| Formula | System | Method | Remark | WF [eV] |
|---|---|---|---|---|
| ordered Ta0.5Nb0.5SSe | two-dimensional crystal, +2% uniaxial strain along the shortest lattice vector | r²SCAN | - | 5.07 |
| Nb2PdTe6 | two-dimensional crystal, both in-plane lattice constants changed by +0.75% | r²SCAN | - | 4.89 |
| ordered WS0.5Se1.5 | two-dimensional crystal, both in-plane lattice constants changed by -0.5% | PBE | - | 5.06 |
| molybdenum ditelluride (MoTe2) | two-dimensional crystal, uniaxially strained in-plane by +2%, normal to a shortest lattice vector, remaining dimensions unchanged | LDA | - | 4.86 |
| VWSe4 | sheet, +4% biaxial strain in its plane | vdW-DF-cx | - | 5.60 |
| CdSiSeTe2 | sheet, -1% uniaxial strain in its plane, at right angles to a shortest lattice vector | PBE | doubtful | 4.65 |
| ReWSSe3 | two-dimensional crystal, both in-plane lattice constants changed by -1.5% | r²SCAN | doubtful | 4.14 |
| TaHfS2Te2 | two-dimensional crystal, both in-plane lattice constants changed by +0.5% | LDA | - | 4.75 |
| SnReS4 | two-dimensional crystal | BLYP | - | 5.36 |
| niobium diselenide (NbSe2) | two-dimensional crystal, both in-plane lattice constants changed by +1.2% | PBEsol | - | 5.65 |
| Pd5CoBr2 | two-dimensional crystal | PBEsol | - | 4.98 |
| tantalum ditelluride (TaTe2) | two-dimensional crystal, in the unit cell of PtTe2 | r²SCAN | - | 4.67 |
| MgC12 | two-dimensional crystal | PBEsol | doubtful | 4.00 |
| Fe2AsI | two-dimensional crystal, uniaxial strain of -0.5% in the sheet plane, transverse to the shortest primitive vector | rVV10 | doubtful | 5.25 |
| tungsten disulphide (WS2) | two-dimensional crystal | PBE | - | 4.90 |
| ordered Zr0.5Ti0.5Se2 | two-dimensional crystal | PBEsol | - | 5.36 |